Simulation summary

GaSe-prototype InS (one layer) over a polar α-In₂Se₃-prototype In₂S₃ monolayer, GaSe-type InS on the fourfold side of the polar layer, 1×1 on 1×1, polar layer strained, dipole pointing toward it
functional: HSE06 on r2SCAN+rVV10 geometries
remark: not checked against measurements
conduction band edge of GaSe-type InS relative to the vacuum below the polar layer: -6.007 eV